DFT results

GGA-PBEsol predicts that the band of the O-H stretch of weakly hydrogen-bonded OH bonded to Si (the lower in wavenumber of 2 such; 2 modes per cell) at the reacting site before the step O-H* + SiMe3(NEt2) → O-SiMe2(NEt2)* + CH4 on SiO₂(101) (α-cristobalite, 4.9 single silanols/nm²) (lateral cell size 1.6 nm²) (remark: not checked against measurements; rough, from few k-points) has an infrared intensity per cell, sum of the two in-plane polarizations of 1100 km/mol.